Computed values

DFT (PBEsol) run on SSe5Ta3, 2D slab (remark: doubtful: the cell and its end members may not have kept one structure) finished: E_mix (reference: TaS2 and TaSe2 sheets of the same type) = -0.016 meV/atom
DFT (PBE) run on SSeTa, 2D slab (remark: doubtful: the cell and its end members may not have kept one structure) finished: E_mix (reference: TaS2 and TaSe2 sheets of the same type) = -5.233 meV/atom